Computed values

formula  space group  case  functional  density of states within about 0.2 eV of the Fermi level [states/eV per atom]
PtCuOSe  R3m, no. 160  -0.5% isotropic strain within the (10-10) plane  AM05  0.611